First-principles data

[r2SCAN] tetragonal Al2 Co1 Ir2 Mn1 Zr2 (space group P-4m2, tetragonal): Ir 5d orbital occupancy per atom = 8.0, centroid of the occupied Ir 5d PDOS (EF = 0) = -3.33 eV, Al 3p orbital occupancy per atom = 2.5, centroid of the occupied Al 3p PDOS (EF = 0) = -3.51 eV
[r2SCAN] monoclinic C3 In3 Ti4 V2 (space group C2/c, monoclinic): In 5p orbital occupancy per atom = 2.3, centroid of the occupied In 5p PDOS (EF = 0) = -3.24 eV, C 2p orbital occupancy per atom = 3.3, centroid of the occupied C 2p PDOS (EF = 0) = -4.01 eV
[r2SCAN] tetragonal Ca1 Ni9 Sn2 (space group P4/mbm, tetragonal): Ni 3d orbital occupancy per atom = 8.9, centroid of the occupied Ni 3d PDOS (EF = 0) = -2.14 eV, Sn 5s orbital occupancy per atom = 1.5, centroid of the occupied Sn 5s PDOS (EF = 0) = -8.30 eV, Sn 5p orbital occupancy per atom = 3.1, centroid of the occupied Sn 5p PDOS (EF = 0) = -4.21 eV
[r2SCAN] orthorhombic Cu5 La2 Zn1 (space group Cmcm, orthorhombic): La 5d orbital occupancy per atom = 2.6, centroid of the occupied La 5d PDOS (EF = 0) = -2.37 eV, La 4f orbital occupancy per atom = 0.2, centroid of the occupied La 4f PDOS (EF = 0) = -1.86 eV, Cu 3d orbital occupancy per atom = 9.7, centroid of the occupied Cu 3d PDOS (EF = 0) = -3.11 eV
[r2SCAN] Ca3Ni6Sb5 (space group Pmmn): Ni 3d orbital occupancy per atom = 9.0, centroid of the occupied Ni 3d PDOS (EF = 0) = -1.77 eV, Sb 5s orbital occupancy per atom = 1.7, centroid of the occupied Sb 5s PDOS (EF = 0) = -10.05 eV, Sb 5p orbital occupancy per atom = 4.0, centroid of the occupied Sb 5p PDOS (EF = 0) = -3.55 eV
[r2SCAN] tetragonal Am1 Bi1 O8 V2 (space group I-4m2, tetragonal): Am 5f orbital occupancy per atom = 6.1, centroid of the occupied Am 5f PDOS (E_VBM = 0) = -0.60 eV, V 3d orbital occupancy per atom = 2.9, centroid of the occupied V 3d PDOS (E_VBM = 0) = -4.91 eV, O 2p orbital occupancy per atom = 4.8, centroid of the occupied O 2p PDOS (E_VBM = 0) = -3.95 eV
[r2SCAN] orthorhombic Ag1 Ni5 Sc6 (space group Cmmm, orthorhombic): Sc 3d orbital occupancy per atom = 1.9, centroid of the occupied Sc 3d PDOS (EF = 0) = -2.10 eV, Ni 3d orbital occupancy per atom = 8.9, centroid of the occupied Ni 3d PDOS (EF = 0) = -2.05 eV, Ag 4d orbital occupancy per atom = 9.7, centroid of the occupied Ag 4d PDOS (EF = 0) = -5.86 eV
[r2SCAN] Ac3AgSiS7 (space group P63): S 3p orbital occupancy per atom = 4.7, centroid of the occupied S 3p PDOS (E_VBM = 0) = -1.96 eV
[r2SCAN] Co5Pd (space group Cmmm): Co 3d orbital occupancy per atom = 7.7, centroid of the occupied Co 3d PDOS (EF = 0) = -2.85 eV, Pd 4d orbital occupancy per atom = 9.3, centroid of the occupied Pd 4d PDOS (EF = 0) = -3.89 eV
[r2SCAN] tetragonal Ga2 La1 Ni1 Pt1 (space group P4/nmm, tetragonal): Pt 5d orbital occupancy per atom = 8.9, centroid of the occupied Pt 5d PDOS (EF = 0) = -3.62 eV, Ga 4s orbital occupancy per atom = 1.2, centroid of the occupied Ga 4s PDOS (EF = 0) = -6.76 eV, Ga 4p orbital occupancy per atom = 2.2, centroid of the occupied Ga 4p PDOS (EF = 0) = -3.00 eV
[r2SCAN] orthorhombic In5 Mn1 Pd6 (space group Cmmm, orthorhombic): Mn 3d orbital occupancy per atom = 5.4, centroid of the occupied Mn 3d PDOS (EF = 0) = -3.52 eV, Pd 4d orbital occupancy per atom = 9.4, centroid of the occupied Pd 4d PDOS (EF = 0) = -3.32 eV, In 5s orbital occupancy per atom = 1.0, centroid of the occupied In 5s PDOS (EF = 0) = -6.71 eV
[r2SCAN+rVV10] triclinic C7H8Cl3N4ORe (space group P-1, triclinic): Re 5d orbital occupancy per atom = 4.7, centroid of the occupied Re 5d PDOS (E_VBM = 0) = -4.03 eV, C 2p orbital occupancy per atom = 2.8, centroid of the occupied C 2p PDOS (E_VBM = 0) = -6.07 eV, O 2p orbital occupancy per atom = 4.4, centroid of the occupied O 2p PDOS (E_VBM = 0) = -5.23 eV